DFT results

r2SCAN predicts that the (110) surface of Ag3GeS4 in Pmn21 (10.2 Å film) has a mean distance to the nearest neighbour of 2.326 Å, a distance between the film's outermost nuclei of 9.533 Å and a shortest distance between two atoms of 2.219 Å.
HSE06 gives ordered Mg0.5Hg0.25Zn0.25Se in I-4 a mean electron effective mass of 0.16 electron masses.